Benchmark for FeNb4Se8 (P63/mmc)

Band gap. Calculations give 0.00 eV with DFT-HSE06, 0.00 eV with DFT-r2SCAN and 0.00 eV with r²SCAN+rVV10. Measurements give 0 eV (metallic, no gap).